First-principles data

Within rev-vdW-DF2//r2SCAN+rVV10, adsorbed H atom on the bare (100) surface of MgO (coverage 0.71 per nm²) (remark: not checked against measurements) is found to have an Ead (negative values indicate attraction to the surface) of -0.86 eV and an energy of adsorption from half an isolated H2 molecule of 1.57 eV.
Within r2SCAN with half a core hole, the mean spectrum of 8 random O atoms in amorphous InGaZnO4 of low density (4.75 g/cm³) (defect-free, quenched sample 2, 1 eV broadening, energy scale calibrated to ZnO's measured peak) (remark: not checked against measurements; a learned potential made the glass) is found to have a height of the only peak in the O K-edge absorption cross-section of 1.06 Mb.
Within HSE06, Y replacing Hf (Y_Hf) in monoclinic HfO2 [P21/c, No. 14] is found to have a nearest-neighbour Y–O distance, charge state +1 of 2.16 angstrom, an off-centre displacement of the Y atom at charge +1 of 0.18 angstrom, a nearest-neighbour Y–O distance, charge state -1 of 2.15 angstrom and an off-centre displacement of the Y atom at charge -1 of 0.04 angstrom.
A Ga atom (bonded to 4 O; 3.69 Å from the defect) at interstitial H (charge +1; as a hydroxyl; nearest metals Zn at 2.2 Å, Zn at 2.4 Å, Ga at 2.4 Å, Zn at 2.5 Å and Zn at 2.5 Å) in amorphous In-Ga-Zn-O (In:Ga:Zn = 1:3:2) was studied in HSE06 on r2SCAN geometries (remark: such values missed their lab check; a learned potential made the glass), where its C_Q(⁷¹Ga) equals 16.7 MHz.
Within HSE06 + Boltzmann transport with a constant relaxation time, orthorhombic Lu3Cu4Si4 [Immm, No. 71] (r2SCAN structure, axes a < b < c) (remark: the same calculation in r2SCAN missed its lab check on Hall coefficients for a constant mean free path; a component's sign depends on the scattering that is assumed; so anisotropic that a polycrystal's value can lie far from the mean) is found to have an ordinary RH (B ∥ a, B → 0, 295 K) of 5.55 ×10⁻¹⁰ m³/C, an ordinary RH (B ∥ b, B → 0, 295 K) of -0.055 ×10⁻¹⁰ m³/C, an ordinary Hall coefficient R0 in the low-field limit (T = 295 K, H ∥ c, negative for electrons) of 9.38 ×10⁻¹⁰ m³/C and a direction-averaged initial slope dρ_H/dB of the ordinary Hall resistivity at 295 K (negative if electron-like) of 4.96 ×10⁻¹⁰ m³/C.
Within rev-vdW-DF2, RuCl2(CO)2 on O-precovered Ru(0001) (9.8 O/nm²) (1.02 nm² cell) is found to have a shortest bond from adsorbate Ru to surface Ru of 2.69 angstrom, a shortest interfacial Cl–Ru bond, adsorbate Cl to surface Ru of 2.40 angstrom, a Ru–C bond length in the adsorbate of 1.86 angstrom, a C–O bond length in the adsorbate of 1.15 angstrom and a Ru–Cl bond length in the adsorbate of 2.42 angstrom.
The reaction Si-H* + AlCl3 → Si-AlCl2* + HCl (ligand exchange on a hydrogen-ended surface) on silicon (111) surface with one Si–H bond per top-layer atom (1.15 nm² cell) was studied in transition-state theory on HSE06-D3(BJ)//r2SCAN+rVV10 with a ωB97M-V cluster correction (remark: not checked against measurements), where its log10 of the reaction rate per free site (s⁻¹) from the gas phase at 1 Torr and 100 °C equals -12.7, its log10 of the reaction rate per free site (s⁻¹) from the gas phase at 1 Torr and 200 °C equals -9.7, its log10 of the reaction rate per free site (s⁻¹) from the gas phase at 1 Torr and 300 °C equals -7.6, its log10 of the reaction rate per free site (s⁻¹) from the gas phase at 1 Torr and 400 °C equals -6.1, its log10(k/s⁻¹) from the adsorbed state at 100 °C equals -10.7 and its log10(k/s⁻¹) from the adsorbed state at 200 °C equals -5.8.
a substrate-free ZrO2 film with a thickness of 5 cation layers, cut parallel to the (111) plane of the polar Pca21 crystal (polar axis c, with 4 × (O replaced by 2 F) on each face per 46 Å² cell) was studied in r2SCAN+rVV10 (remark: not checked against measurements), where its mean bond distance from O to its 3 nearest-neighbor cations at the surface the polarization points away from equals 2.12 angstrom, its mean QTAIM charge of O coordinated by 3 cations at the negative-polarization surface equals -1.29 e, its mean bond distance from O to its 4 nearest-neighbor cations at the surface the polarization points away from equals 2.18 angstrom and its mean QTAIM charge of O coordinated by 4 cations at the negative-polarization surface equals -1.32 e.
Within PBE0-D3(BJ) on r2SCAN+rVV10 geometries, one He atom in amorphous SiOCN (hydrogen content 11 at.%, cell composition Si40O40N18C10H14) (at one cell's bottleneck, in a ring of 9 Si, 1 C, 3 N and 5 O atoms, centred 2.14 Å from the nearest atom of the undisturbed glass, closest contact He to H 2.19 Å) (remark: not checked against measurements; the glass is a bond-switching model) is found to have a permeation barrier (highest point on the lowest-barrier path through the glass, relative to the free gas) of 0.25 eV and an ETS − E_min for diffusion (TS: highest point of the easiest path through the glass, min: lowest-energy site) of 0.30 eV.
Ge replacing Si (Ge_Si) in orthorhombic TiSi2 [Cmcm, No. 63] (the 4c Si site whose nearest neighbor is Si at 2.38 Å) was studied in LAK + defect scattering theory (remark: not checked against measurements), where its average residual resistivity per at.% over crystal directions, dilute limit equals 0.551 μΩ cm per at.%.
Mg on Al's site in theta-Al2O3 [C2/m] (in its lowest form at each charge) was studied in HSE06 (remark: the supercell may bias an open shell's anisotropy; not checked against measurements), where its algebraically smallest eigenvalue of Pij, the elastic dipole tensor, in the 0 charge state (positive if the crystal expands) equals 5.0 eV, its intermediate eigenvalue of the elastic dipole tensor in charge state 0 (positive for lattice expansion) equals 9.1 eV and its P1 in the 0 charge state (elastic dipole principal values ordered P1 ≥ P2 ≥ P3, positive for dilatation of the crystal) equals 9.4 eV.
Within PBE0-D3(BJ)//ωB97X-D3(BJ), the gas-phase dissociative electron attachment e⁻ + GaCpCl2 → GaCpCl⁻ (rearranged) + Cl (remark: not checked against measurements) is found to have a 0 K thermochemical threshold energy of 1.32 eV.
the Mo(PF3)6/Mo(110) adsorption system was studied in RPBE//rev-vdW-DF2 (remark: the same calculation in rev-vdW-DF2 missed its lab check), where its adsorption energy, with more negative values meaning stronger binding equals 0.37 eV and its ΔEf [Mo(s), HF(g), PH3(g), H2(g) reference] equals -7.56 eV.
an interstitial C defect in the near-interface region of a SiO2/4H-SiC(11-20) stack (4.7 Å into the amorphous SiO2 from interface 1, bonded to 2 O + 1 Si at charge +2, bonded to 1 O + 2 Si at charge -2) was studied in HSE06 (remark: one site in one model), where its total spin magnetisation in charge state 0 equals 0.00 μB, its d_min of the C atom (bond to O, q = 0) equals 1.22 angstrom and its intrinsic atomic orbital (IAO) partial charge of C in charge state 0 equals -0.22 e.
F on C's site in 4H-SiC [P63mc] (4H polytype, charge +3, on the C site with 4 Si at 1.88 to 1.90 Å, atom: Si with 3 C at 1.82 to 1.83 Å and 1 F at 1.88 Å, 1.9 Å from the defect) was studied in HSE06 ΔSCF on r2SCAN geometries (remark: such values missed their lab check; the frozen core may make Si's shifts 10 to 20% too large), where its Si 2p binding energy shift with respect to the corresponding site in the pristine bulk equals 2.31 eV and its Si 2p core-level shift with respect to the site-averaged pristine bulk value equals 2.29 eV.
Within harmonic transition-state theory on r2SCAN+rVV10//rev-vdW-DF2, the reaction Rh(C2H4)(Cp)* → Rh(Cp)* + C2H4* on Rh(211) (remark: the same calculation in rev-vdW-DF2 missed its lab check on barriers; the slab's lower magnetic state isn't used) is found to have a log10 k_fwd (s⁻¹) at 200 °C of 10.9, a log10 k_fwd (s⁻¹) at 300 °C of 11.4, a log10 k_fwd (s⁻¹) at 400 °C of 11.7 and a 300 °C reverse rate constant per site at unit coverages, log10(k/s⁻¹) of 3.4.
CF2NO⁻ formation by electron attachment to gas-phase CF3NO with loss of a neutral fluorine atom (parent molecule: trifluoronitrosomethane) was studied in B2GP-PLYP-D3(BJ)//ωB97X-D3(BJ) (remark: not checked against measurements), where its 0 K thermochemical threshold energy equals 2.12 eV.
the aqueous equilibrium [ZnCl2(H2O)2] ⇌ [ZnCl2(OH)(H2O)]⁻ + H⁺ was studied in PBE0-D3(BJ)/SMD//B3LYP-D4 with 12 explicit outer waters (remark: the same calculation in ωB97M-V/SMD missed its lab check; the method's mean absolute error on like measurements is 2.2 log units), where its pK_a at 25 °C equals 7.9.
Zn replacing Ga (Zn_Ga) in β-Ga2O3 (charge +1, spin 1, on the Ga site with 4 O at a mean 1.84 Å, about Cs symmetry) was studied in PBEsol on HSE06 geometries, where its total spin population on the Ga atoms equals -0.03 electrons, its total spin population on the O atoms equals 2.00 electrons and its total spin population on the Zn atoms equals 0.03 electrons.
orthorhombic V2Al5Ge5 [Cmcm, No. 63] (r2SCAN structure, axes a < c < b) was studied in LAK, where its ballistic conductance per unit area across the (111) plane equals 0.234 ×10¹⁵ S/m².
SiF-covered Ir(211) (1.09 nm² cell) was studied in r2SCAN+rVV10//rev-vdW-DF2 (remark: at best metastable in rev-vdW-DF2; a forced packing, past saturation), where its average formation energy per adsorbate at a coverage of 12.8 nm⁻², relative to gas-phase HF, SiH4 and H2 equals -2.85 eV.
Within scalar-relativistic ωB97M-V, a two-atom system of uncharged Na and Lu in free space (lowest electronic state found, relative to the separate atoms) (remark: not checked against measurements) is found to have an interaction potential at an internuclear distance of 0.25 Å of 7473.2 eV, an interaction potential at an internuclear distance of 0.3 Å of 4798.0 eV, an interaction potential at an internuclear distance of 0.35 Å of 3172.8 eV, an interaction potential at an internuclear distance of 0.4 Å of 2184.4 eV, an interaction potential at an internuclear distance of 0.45 Å of 1555.6 eV and an interaction potential at an internuclear distance of 0.5 Å of 1132.1 eV.
Within HSE06, As on Pb's site in Pb2ZrTiO6 [R3m] (on the 3a site with 9 O neighbours at a mean 2.77 Å, with the pure elements as reservoirs) (remark: not checked against measurements) is found to have an E_form (EF at midgap) of 0.17 eV, an equilibrium charge state for a mid-gap Fermi level of 1 e, a ΔEf(q = +3) with the Fermi energy at the VBM of -2.73 eV, a ΔEf(q = +1) with the Fermi energy at the VBM of -1.80 eV and a ΔEf(q = 0) with the Fermi energy at the VBM of 1.45 eV.
interstitial Al in amorphous SiOCN containing 11% H (charge 0, mean over cells) was studied in DD-PBE0 on r2SCAN geometries (remark: not checked against measurements; the glass is a bond-switching model; a lower path may be missing), where its barrier to diffuse 10 Å from its lowest-energy site equals 3.02 eV.
NbIrSi [Pnma] (r2SCAN structure, axes b < a < c) was studied in r2SCAN with spin–orbit coupling + Boltzmann transport with a constant mean free path (remark: the same calculation in r2SCAN missed its lab check), where its apparent Hall density at T = 295 K based on the magnitude of the average RH equals 1.53 ×10²² cm⁻³ and its μH/λ at 295 K (mean free path λ in nm) equals 0.799 cm²/Vs.
Within HSE06-D3(BJ)//r2SCAN+rVV10 with a CCSD(T) cluster correction, the etch step (*O)2SiF2 + CH3F(g) → (*O)SiF3 + *OCH3 (CH3F breaking the Si-O back bond; once the site has reacted with 1 HF) on (101)-oriented α-cristobalite SiO2 with 4.9 single surface silanol groups per square nanometer (1.63 nm² cell) (remark: not checked against measurements) is found to have an adsorption energy E_ads before reaction (negative = exothermic) of -0.42 eV and a relative energy of the product (separated reactants = 0) of -0.26 eV.
An O atom (neighbours In at 2.06 Å (which has 5 O), In at 2.16 Å (5 O), In at 2.32 Å (6 O); 2.36 Å from the defect) at an O vacancy (charge +2; the missing O was bonded to 4 In; nearest metals In at 2.1 Å, In at 2.2 Å, In at 2.4 Å, In at 2.8 Å and In at 3.6 Å) in amorphous indium zinc oxide with an atomic In:Zn ratio of 5:1 was studied in LAK on r2SCAN geometries (remark: such values missed their lab check; a learned potential made the glass; the sign means little, as η is near 1), where its ¹⁷O quadrupole coupling C_Q (eQV_zz/h) equals 4.80 MHz and its electric-field-gradient (EFG) asymmetry η equals 0.93.
the gas-phase reaction WBr4 + SiH4 → WHBr3 + SiH3Br was studied in PBE0-D3(BJ) (remark: not checked against measurements; oxidative addition wasn't searched), where its single-step enthalpy barrier at 298 K from separated reactants equals 61.0 kJ/mol and its single-step activation entropy from isolated reactants at T = 298 K, p = 1 bar equals -135 J/(mol K).
Within CCSD(T)//PBE0-D3(BJ), the gas-phase reaction Ir(thd)(CO)2 → Ir(thd)(CO) + CO (thd: 2,2,6,6-tetramethyl-3,5-heptanedionato) (remark: not checked against measurements) is found to have a bond strength as the dissociation enthalpy at T = 298 K of 284.4 kJ/mol.
the gas-phase ion-pair formation e⁻ + GaMe3(NH3) → GaMe3⁻ + NH3⁺ + e⁻ was studied in ωB97M-V//ωB97X-D3(BJ) (remark: not checked against measurements), where its 0 K thermochemical threshold energy equals 10.97 eV.
wurtzite Al0.75Sc0.25N with As on 8.33% of the anion sites (stress-free, one quasi-random Al36Sc12N44As4 cell, single domain) was studied in r²SCAN (remark: not checked against measurements), where its elastic constant C11 equals 305 GPa, its elastic constant C12 equals 142 GPa, its elastic constant C13 equals 107 GPa, its elastic constant C33 equals 246 GPa and its elastic constant C44 equals 95 GPa.
the reaction SiI2OC(CH3)(CHC(CH3)(O))* → SiIOC(CH3)(CHC(CH3)(O))* + I* on Si-terminated IrSi(011) (axes b < a < c) was studied in harmonic transition-state theory on rev-vdW-DF2 (remark: this method missed its lab check on barriers), where its log10 k_fwd (s⁻¹) at 200 °C equals 10.9, its log10 k_fwd (s⁻¹) at 300 °C equals 11.2, its log10 k_fwd (s⁻¹) at 400 °C equals 11.5 and its 300 °C reverse rate constant per site at unit coverages, log10(k/s⁻¹) equals 5.1.